| Crystal | Space group | Case | Functional | Remark | Result |
|---|---|---|---|---|---|
| beryllium-doped BAs with a dopant concentration of 10^19.3 cm⁻³, annealed at 750 °C after growth at 750 °C, an anion share of 1 and a hydrogen partial pressure of 10^−2 bar | - | - | VASP (PBEsol) | an upper limit | log₁₀ of the charge carried by compensating defects in e per cm³ 12 |
| Si: silicon with 2 Pd and 1 H added, in charge state −1, structure b8afb2 | - | - | DFT (r2SCAN) | - | energy change from the start -0.71 eV |
| Ba3 Ni1 Rh1 | R3m | (0001) surface plane | r2SCAN+rVV10 | - | surface energy 0.35 J m-2 |
| ZIF built from Zn nodes and linkers having Cl in position 2 and H in positions 4 and 5 | - | - | PBE perturbation theory with r2SCAN-D4 force constants | - | low-frequency dielectric constant 2.07 |
| Ga2 Th1 | I4₁/amd | - | r2SCAN+rVV10 | - | magnetic moment per atom 0.00 μB/atom |
| defect chalcopyrite CdAl₂Te₄ | I4̄ | - | HSE06+D3 | - | cell volume per atom 30.7 Å³ per atom |
| Rh on Ru(0001) | - | - | RPBE | - | minimum site-exchange energy with the second layer 0.43 eV; signed deviation of OH from the scaling relation -0.07 eV |
| BaLa2Sc2O7 | P42/mnm | - | DFT (r2SCAN) | - | magnetic moment per atom 0.00 μB/atom |
| In5 Lu4 Rb1 | P4/mmm | - | DFT (PBE) | - | formation energy -0.30 eV/atom |
| CaRu2P2 | I4/mmm | (001) surface | PET-MAD (on structures that it relaxed, not DFT) | - | N₂ dissociation barrier starting from the gas-phase molecule, with energies and relaxed structures from a machine-learned interatomic potential 3.29 eV; ΔE‡(N₂* dissociation, MLIP//MLIP) 3.70 eV |
| Al1 In1 S4 Si1 | I222 | (100) surface plane | HSE06, with the vacuum from r2SCAN | - | IP (HSE06) 6.27 eV; electron affinity (EA) from the HSE06 hybrid functional 2.75 eV |
| Pa1 Ru3 | Pm3̄m | (110) surface plane | DFT (PBE) | - | surface energy 2.15 J m-2 |